Calculated properties

According to r2SCAN+rVV10 with HSE06 band edges, monoclinic V2O5(001) deposited on trigonal CaO2H2(0001) has a band offset VBM(V2O5) − VBM(CaO2H2) of -1.61 eV and a band offset CBM(V2O5) − CBM(CaO2H2) of -4.92 eV.

At the r2SCAN+rVV10 with HSE06 band edges level, R-3m RbHoS2(0001) on Cmcm InPO4(010) (remark: 4f levels left out) shows a band offset VBM(RbHoS2) − VBM(InPO4) of 3.91 eV and a band offset CBM(RbHoS2) − CBM(InPO4) of 2.54 eV.

According to r2SCAN+rVV10 with HSE06 band edges, orthorhombic ZrGeTe4(010) deposited on cubic La2Hf2O7(110) has a band offset VBM(ZrGeTe4) − VBM(La2Hf2O7) of 2.08 eV and a band offset CBM(ZrGeTe4) − CBM(La2Hf2O7) of -3.18 eV.

According to r2SCAN+rVV10 with HSE06 band edges, I4/mmm Ba4Sb2O(001) on Fd-3m Si(100) has a band offset VBM(Ba4Sb2O) − VBM(Si) of -0.351 eV and a band offset CBM(Ba4Sb2O) − CBM(Si) of -0.511 eV.

At the r2SCAN+rVV10 with HSE06 band edges level, skutterudite IrAs3(110) deposited on rock-salt NaH(100) shows a band offset VBM(IrAs3) − VBM(NaH) of 2.64 eV and a band offset CBM(IrAs3) − CBM(NaH) of -1.53 eV.

According to r2SCAN+rVV10 with HSE06 band edges, rhombohedral RbHoO2(0001) deposited on tetragonal Ba2SnO4(001) (remark: 4f levels left out) has a band offset VBM(RbHoO2) − VBM(Ba2SnO4) of 2.71 eV and a band offset CBM(RbHoO2) − CBM(Ba2SnO4) of 3.35 eV.

According to r2SCAN+rVV10 with HSE06 band edges, orthorhombic RbO(001) deposited on cubic GeTe(110) has a band offset VBM(RbO) − VBM(GeTe) of -0.447 eV and a band offset CBM(RbO) − CBM(GeTe) of 2.77 eV.

According to r2SCAN+rVV10 with HSE06 band edges, rhombohedral SmSI(0001) deposited on rhombohedral Ba3Nb2O8(01-12), fit 2 (remark: 4f levels left out) has a band offset VBM(SmSI) − VBM(Ba3Nb2O8) of 0.260 eV and a band offset CBM(SmSI) − CBM(Ba3Nb2O8) of -2.75 eV.

At the r2SCAN+rVV10 with HSE06 band edges level, tetragonal Ba2SnO4(001) deposited on tetragonal MgF2(100) shows a band offset VBM(Ba2SnO4) − VBM(MgF2) of 6.65 eV and a band offset CBM(Ba2SnO4) − CBM(MgF2) of 1.44 eV.

At the r2SCAN+rVV10 with HSE06 band edges level, P-3m1 CaMg2Sb2(10-11) on P-3m1 SrMg2Bi2(10-11) shows a band offset VBM(CaMg2Sb2) − VBM(SrMg2Bi2) of -0.586 eV and a band offset CBM(CaMg2Sb2) − CBM(SrMg2Bi2) of 0.0239 eV.

According to r2SCAN+rVV10 with HSE06 band edges, rhombohedral Sb2Te3(0001) deposited on orthorhombic Sr2SnS4(100) has a band offset VBM(Sb2Te3) − VBM(Sr2SnS4) of 1.17 eV and a band offset CBM(Sb2Te3) − CBM(Sr2SnS4) of -2.20 eV.

At the r2SCAN+rVV10 with HSE06 band edges level, tetragonal HgCdTe2(100) [zincblende (110)] deposited on monazite NdPO4(001) (remark: 4f levels left out) shows a band offset VBM(HgCdTe2) − VBM(NdPO4) of 3.75 eV and a band offset CBM(HgCdTe2) − CBM(NdPO4) of -3.33 eV.

According to r2SCAN+rVV10 with HSE06 band edges, cubic C(100) deposited on cubic Cs2PtCl6(100), fit 2 has a band offset VBM(C) − VBM(Cs2PtCl6) of -0.181 eV and a band offset CBM(C) − CBM(Cs2PtCl6) of 1.97 eV.

At the r2SCAN+rVV10 with HSE06 band edges level, hexagonal Si3N4(10-10) deposited on monoclinic Ba2Bi2O5(100) shows a band offset VBM(Si3N4) − VBM(Ba2Bi2O5) of -0.284 eV and a band offset CBM(Si3N4) − CBM(Ba2Bi2O5) of 2.78 eV.

According to r2SCAN+rVV10 with HSE06 band edges, Pnma GeSe(100) on Pnma PbCl2(001) has a band offset VBM(GeSe) − VBM(PbCl2) of 2.37 eV and a band offset CBM(GeSe) − CBM(PbCl2) of -0.555 eV.

At the r2SCAN+rVV10 with HSE06 band edges level, cubic NaBr(100) deposited on tetragonal La2O2Te(103), fit 2 shows a band offset VBM(NaBr) − VBM(La2O2Te) of -2.83 eV and a band offset CBM(NaBr) − CBM(La2O2Te) of -0.113 eV.

According to r2SCAN+rVV10 with HSE06 band edges, cubic HfO2(111) deposited on tetragonal MgF2(100) has a band offset VBM(HfO2) − VBM(MgF2) of 3.06 eV and a band offset CBM(HfO2) − CBM(MgF2) of -1.14 eV.

At the r2SCAN+rVV10 with HSE06 band edges level, I-42d CuAlSe2(110) on R-3m RbLaS2(10-11) shows a band offset VBM(CuAlSe2) − VBM(RbLaS2) of 0.527 eV and a band offset CBM(CuAlSe2) − CBM(RbLaS2) of -0.591 eV.

At the r2SCAN+rVV10 with HSE06 band edges level, cubic Tm2O3(110) deposited on rhombohedral InF3(10-14) (remark: 4f levels left out) shows a band offset VBM(Tm2O3) − VBM(InF3) of 2.60 eV and a band offset CBM(Tm2O3) − CBM(InF3) of 1.80 eV.

At the r2SCAN+rVV10 with HSE06 band edges level, trigonal Si3N4(10-10) deposited on monoclinic Ga2O3(100) shows a band offset VBM(Si3N4) − VBM(Ga2O3) of 1.82 eV and a band offset CBM(Si3N4) − CBM(Ga2O3) of 3.80 eV.

According to r2SCAN+rVV10 with HSE06 band edges, cubic GaAs(110) deposited on hexagonal CaIn2P2(10-10) has a band offset VBM(GaAs) − VBM(CaIn2P2) of -1.54 eV and a band offset CBM(GaAs) − CBM(CaIn2P2) of -1.37 eV.

At the r2SCAN+rVV10 with HSE06 band edges level, Fd-3m Ge(111) on Pnma YF3(101) shows a band offset VBM(Ge) − VBM(YF3) of 6.79 eV and a band offset CBM(Ge) − CBM(YF3) of -2.85 eV.

At the r2SCAN+rVV10 with HSE06 band edges level, cubic PbS(100) deposited on cubic GaP(110) shows a band offset VBM(PbS) − VBM(GaP) of 0.677 eV and a band offset CBM(PbS) − CBM(GaP) of -1.09 eV.

At the r2SCAN+rVV10 with HSE06 band edges level, rhombohedral RbTmS2(0001) deposited on cubic KMgF3(100) (remark: 4f levels left out) shows a band offset VBM(RbTmS2) − VBM(KMgF3) of 7.49 eV and a band offset CBM(RbTmS2) − CBM(KMgF3) of 0.879 eV.

At the r2SCAN+rVV10 with HSE06 band edges level, perovskite GdScO3(001) deposited on cubic KMgF3(110), fit 2 (remark: 4f levels left out) shows a band offset VBM(GdScO3) − VBM(KMgF3) of 3.79 eV and a band offset CBM(GdScO3) − CBM(KMgF3) of 0.276 eV.

According to r2SCAN+rVV10 with HSE06 band edges, P63/mmc CaIn2P2(0001) on Fddd RuAl2(001) has a band offset VBM(CaIn2P2) − VBM(RuAl2) of -0.0428 eV and a band offset CBM(CaIn2P2) − CBM(RuAl2) of 0.505 eV.

According to r2SCAN+rVV10 with HSE06 band edges, tetragonal RuIn3(100) deposited on orthorhombic ZnSiN2(010) has a band offset VBM(RuIn3) − VBM(ZnSiN2) of 2.17 eV and a band offset CBM(RuIn3) − CBM(ZnSiN2) of -2.15 eV.

According to r2SCAN+rVV10 with HSE06 band edges, tetragonal Rb2HgO2(101) deposited on monoclinic BiVO4(11-1), fit 2 has a band offset VBM(Rb2HgO2) − VBM(BiVO4) of 0.360 eV and a band offset CBM(Rb2HgO2) − CBM(BiVO4) of 0.614 eV.

At the r2SCAN+rVV10 with HSE06 band edges level, tetragonal BaSe3(100) deposited on cubic MgS(100), fit 2 shows a band offset VBM(BaSe3) − VBM(MgS) of 0.257 eV and a band offset CBM(BaSe3) − CBM(MgS) of -1.72 eV.

According to r2SCAN+rVV10 with HSE06 band edges, P42/mnm ZnF2(100) on P31c Si3N4(10-10) has a band offset VBM(ZnF2) − VBM(Si3N4) of -3.25 eV and a band offset CBM(ZnF2) − CBM(Si3N4) of -3.24 eV.

At the r2SCAN+rVV10 with HSE06 band edges level, rhombohedral NaTmS2(10-14) deposited on 1:2 ordered perovskite Ba3MgNb2O9(01-11) (remark: 4f levels left out) shows a band offset VBM(NaTmS2) − VBM(Ba3MgNb2O9) of 2.03 eV and a band offset CBM(NaTmS2) − CBM(Ba3MgNb2O9) of 0.939 eV.

At the r2SCAN+rVV10 with HSE06 band edges level, Immm LiC(101) on P63/mmc BN(0001) shows a band offset VBM(LiC) − VBM(BN) of 0.203 eV and a band offset CBM(LiC) − CBM(BN) of -0.671 eV.